Calculated properties

At the HSE06+D3 level, C2H6Hg (P2_1/c, monoclinic) (1 GPa) shows a theoretical E_gap of 5.0 eV.